DFT results

r²SCAN run on a-InGaZnO4, In atom (bonded to 5 O; 2.95 Å from the defect) at an O vacancy holding two H (charge 0; as one H on metal and a hydroxyl; the missing O was bonded to 3 In; nearest metals In at 2.0 Å, In at 2.1 Å, In at 2.3 Å, Zn at 3.0 Å and Zn at 3.2 Å) (remark: such values missed their lab check, which had only other elements; a learned potential made the glass; it may ionize in a larger cell; includes a lasting rearrangement of the glass) finished: indium-115 quadrupolar coupling C_Q = -262 MHz, electric-field-gradient (EFG) asymmetry η = 0.68